Computed values

- IrPt in R-3m, on the lattice of IrRh: HSE06 computed band gap 0.00 eV
- Lu₄SnC₂Sb in #187: HSEsol computed band gap 0.00 eV
- La₃AuAl₃Si₂ in #189: HSE06 computed band gap 0.00 eV
- In₂Ga₆Se₇S in #156, under biaxial strain of +0.5% in the (0001) plane: optB86b-vdW computed band gap 0.58 eV